DFT results

When diffusion of N along the Cu(111)–Ti(0001) coincidence boundary (4:3 lattice match, 30° rotation, strains of -0.6% and -0.6% in Ti) is calculated with RPBE (remark: the same calculation in r2SCAN missed its lab check; an idealized interface; the defect probably lies lower away from the interface), the relative stability of the N interstitial (energy above the lowest-energy N state there) is 0.00 eV.